- amorphous HfO2 with 6.7 OH per nm², WF6 adsorbed, 1.19 nm² cell, gas at 10 Pa: transition-state theory on ωB97M-V//r²SCAN+rVV10 (remark: not checked against measurements; includes a rearrangement of the surface; one patch of a glass that a learned potential made) log10(equilibrium coverage) of the molecularly adsorbed species at 250 °C, as a fraction of sites and with reactions neglected 0.0
- amorphous InGaZnO₄ quenched at 270 K/ps, Zn atom (bonded to 5 O at 1.98 to 2.33 Å), defect-free, quenched sample 6: DFT-r2SCAN (remark: such values missed their lab check; a learned potential made the glass) ⁶⁷Zn quadrupole coupling constant (C_Q) 33.4 MHz, ηQ 0.27
- c-silicon, Ti interstitial, in the lowest form on its migration path: DFT-PBEsol (remark: the same calculation in r2SCAN missed its lab check) P_min (q = 0), lowest principal value of the elastic dipole tensor Pij (P > 0 for expansion) 1.9 eV, median of the three elastic dipole tensor eigenvalues for the defect with charge 0 (positive when the crystal tends to expand) 1.9 eV, largest principal value of the elastic dipole tensor in charge state 0 (positive for lattice expansion) 2.2 eV
- F on O's site in amorphous In-Ga-Zn oxide (In:Ga:Zn = 2:1:2), at an O site originally bonded to Ga at 1.90 Å, In at 2.04 Å, In at 2.11 Å: HISS (remark: a learned potential made the glass; not checked against measurements; one site in one model) energy change on filling the oxygen vacancy from ½F₂ (charge 0 before and +1 after, Fermi level at the conduction band edge, negative if favourable) -4.07 eV, energy change on filling the oxygen vacancy from ½F₂ (charge +2 before and +1 after, Fermi level at the conduction band edge, negative if favourable) -4.27 eV
- Sb5 cluster adsorbed on the bare TiN(111) surface with Ti termination, unreacted with the surface: DFT-PBEsol (remark: the same calculation in r2SCAN+rVV10 missed its lab check; includes a change of the slab's own moment; a larger cell may hold a lower, longer shape; the slab's magnetism may be an artefact; the heaped form may be barely stable, or a saddle) energy of the heaped or upright form less the flat-lying form 5.00 eV
- germanium-I, Li at a substitutional site, charge -3, Li relaxed off the site, like an interstitial beside a vacancy: DFT-r2SCAN (remark: rough, as its electronic state depends on the k-points) distance r(Li–Ge) to the 11th nearest Ge (counting atoms neighbouring Li or its site before relaxation) 5.67 Å, Li–Ge distance (12th to 13th nearest Ge among the neighbors of Li and of its initial site) 5.74 Å
- gaseous trimethoxo(pentamethylcyclopentadienyl)titanium (Ti(C5Me5)(OMe)3), Ti atom (bonded to 3 O and 5 C), isolated molecule: r²SCAN+rVV10 minimum bond distance r_min(Ti–O) 1.81 Å, maximum Ti–O bond length 1.85 Å, minimum bond distance r_min(Ti–C) 2.36 Å, maximum Ti–C bond length 2.41 Å
- the second intermediate in the aqueous cleavage of the B-N bond of B(OH)2-NHBH2 (a cluster model of boron nitride) by HF2⁻, 3 further explicit waters, etchant at 1 mol/L, associative path; at this point: adduct: ωB97M-V/SMD//B3LYP-D4 Wiberg bond index (WBI) for the B-N bond to the departing group 0.47, intrinsic atomic orbital (IAO) charge on the B center 0.95 e, IAO atomic charge on the departing N atom -0.78 e, B-F WBO (newly formed bond) 0.70
- CpH adsorbed on Si-terminated IrSi(011) (axes b < a < c): RPBE//rev-vdW-DF2 (remark: the same calculation in rev-vdW-DF2 missed its lab check on binding energies) adsorption free energy in the harmonic approximation at 200 °C and 10 Pa 0.76 eV, adsorption free energy in the harmonic approximation at 300 °C and 10 Pa 1.05 eV, adsorption free energy in the harmonic approximation at 400 °C and 10 Pa 1.34 eV
- interstitial O near the interface of amorphous HfO2 on amorphous InGaZn4O7, 0.5 Å into the amorphous InGaZn4O7 from interface 1, bonded to 1 Ga + 1 Hf + 1 O at charge 0, bonded to 1 Ga + 1 Hf + 2 Zn at charge -2: HISS (remark: one site in one model; the same calculation in HSE06 missed its lab check) effective Hubbard correlation energy U of the defect at charge -1 -0.69 eV
- surface reaction MoO₂Cl₂(ad) → MoO₂Cl(ad) + Cl(ad) on the Si termination of tetragonal MoSi₂(112) in the presence of preadsorbed Si (16.9 atoms per nm²), 1.24 nm² cell: harmonic transition-state theory on r²SCAN+rVV10//rev-vdW-DF2 (remark: the same calculation in rev-vdW-DF2 missed its lab check on clean surfaces' barriers; the layer has a lower arrangement that the search missed; the surface itself rearranges; counts from the reactant's rearranged layer; may be too fast, as any rise to the separated fragments isn't counted) log10 of the fraction of gas-phase collisions with the surface that lead to reaction at 300 °C 0.0
- α-germanium selenide (space group No. 62), Cu interstitial: r²SCAN+rVV10 minimum Cu–Ge interatomic distance in charge state +1 2.31 Å, minimum Cu–Ge interatomic distance in charge state -1 2.31 Å
- the aqueous cleavage of the Sn-O bond of Sn(OH)3-OSn(OH)3 (a cluster model of SnO2) by HF, 3 further explicit waters, etchant at 1 mol/L, a path on which the metal first binds the new group: ωB97M-V/C-PCM//B3LYP-D4 (remark: this method missed its lab check; the metal has fewer neighbors than in many solids, so may react far more easily than its film; the metal may hold too few waters; ωB97M-V's barriers on metals are below measured ones; forms with a further bridge, which can be much lower, were left out) activation free energy at 25 °C (largest rise from the reactants or any earlier minimum) 43.8 kJ/mol, log10 of the reaction rate per bond in 1/s from the Eyring equation at 25 °C with 1 M etchant 5.1
- NH on Se's site in free-standing monolayer 2H-MoSe2: r²SCAN+rVV10 (remark: not checked against measurements) formation energy when neutral (from N2 gas, H2 gas and solid Se) -0.08 eV
- (0001) face of beta-Si₃N₄ bearing 6.0 NH₂ and 6.0 NH species per square nanometre, F atom (in F4H3MoN2; bonded to Mo; accepting 2 H bonds from N; one of 3 alike) of the adsorbed product of the step N-MoF5* + N2H4 → N-MoF4(NHNH2)* + HF (earlier: MoF6 binds at N-H and loses F as HF), coverage 0.67 per nm²: PBEsol ΔSCF on r²SCAN+rVV10 geometries (remark: not checked against measurements; the product may have lower forms) F 1s binding energy minus that of F bonded to Mo in gaseous MoF₆ -5.70 eV
- wurtzite AlN with Sc on 16.7% of the cation sites, with the dopants filling adjacent basal planes in turn, stress-free, Al40Sc8N48 cell, uniform polarization reversal through the layered hexagonal structure: DFT-r2SCAN (remark: the same calculation in r2SCAN+rVV10 missed its lab check; real films switch at far lower fields) intrinsic switching field from the maximum slope of the energy path, forward 24.9 MV/cm, intrinsic coercive field from max. dE/dP along the path, backward switching 24.9 MV/cm
- 1L MoS₂, adsorbed oxygen at an areal density of 8.6 atoms/nm², 1.40 nm² cell: RPBE//r²SCAN+rVV10 (remark: a rebuilt layer, which a real surface needn't reach) E_vac(modified) − E_vac(unmodified), each relative to the potential deep in the slab 1.14 eV
- subsurface Cl_i in Pt(111), 2.1 Cl atoms/nm², most stable site 2.15 to 4.3 Å deep: rev-vdW-DF2 (remark: this method missed its lab check on pure metals; a host atom moved far off its site) absorption energy E_abs of Cl referenced to HCl(g) − 1/2 H₂(g) (negative when exothermic) 4.38 eV, E_rel with respect to Cl_ads 4.98 eV
- MgCu₄In (space group No. 216): RPBE (remark: not checked against measurements) areal ballistic conductance for transport normal to the (001) plane 0.839 ×10¹⁵ S/m², areal ballistic conductance for transport normal to the (110) plane 0.881 ×10¹⁵ S/m², areal ballistic conductance for transport normal to the (111) plane 0.849 ×10¹⁵ S/m², average Sharvin conductance per unit area over all plane orientations 0.863 ×10¹⁵ S/m²
- substitutional Si on the Mo site in freestanding MoSi₂N₄ monolayer: r²SCAN+rVV10 lowest-energy charge state for a mid-gap Fermi level -1 e
- methylated amorphous SiO₂ with 2.8 Si-CH₃/nm² and 1.4 OH/nm² (model of SiOCH), reaction Ru(dmbd)(CO)3 → Ru(dmbd)(CO)2* + CO (Ru(dmbd)(CO)3 = tricarbonyl(2,3-dimethylbutadiene)ruthenium) at a full inhibitor layer of (dimethylamino)trimethylsilane (bound by SiMe3(NMe2) + H* → SiC3H9* + C2H7N; 0.7 per nm²), 1.45 nm² cell: HSE06-D3(BJ)//r²SCAN+rVV10 (remark: not checked against measurements; from a constrained structure, not a true saddle; one patch of a glass that a learned potential made; the slab may have a lower form) transition-state energy referenced to the reactants at infinite separation 1.28 eV, barrier height measured from the adsorbed state 1.93 eV, inhibitor-induced shift in transition-state energy (inhibited minus uninhibited surface, each at its best site) 0.33 eV
- germanium (space group Fd-3m) substitutionally doped with silicon to 8.1×10²⁰ atoms/cm³ (1.85 atomic percent), periodic array of neutral dopants, at the undoped r2SCAN lattice, no spin-orbit coupling, conduction band edge taken at L: DFT-r2SCAN (remark: the same calculation in HSE06 missed its lab check; the band edge that is followed isn't the host's outermost in this method) calculated doping-induced band gap change between the host-like band edges 0.016 eV
- polar orthorhombic HfO₂ (space group 29) with cation-site Mg at 3.12% and compensating O vacancies on 1.56% of the O sublattice, (001) film at +1% biaxial strain, one quasi-random Hf31MgO63 cell, uniform polarization reversal with oxygen crossing the cation planes, through Pbcm: DFT (LDA) (remark: the same calculation in r2SCAN+rVV10 missed its lab check; real films switch at far lower fields) intrinsic switching field from the maximum slope of the energy path, forward 17.5 MV/cm, intrinsic coercive field from max. dE/dP along the path, backward switching 17.6 MV/cm
- C dangling bond (backed by three C, a C on a Si site of the top layer) with added Cl near the interface of SiO2 on the polar faces of 4H-SiC (model 4), 1.1 Å into the 4H-SiC from interface 1, the Si face, (0001), of 4H-SiC against SiO2: HISS (remark: one site in one model; the site was built around H, so may be tight; a lower structure may be missing; not checked against measurements) passivation energy (negative if exothermic) relative to molecular Cl₂, for EF at the 4H-SiC mid-gap -1.21 eV, passivation reaction energy (negative if exothermic) from HCl, releasing 1/2 H2 (Fermi level at mid-gap of 4H-SiC) -0.20 eV